Computed values

tetragonal NbBiO$_5$ (space group P4/n, No. 85) / DFT-PBEsol / formation enthalpy -1.58 eV per atom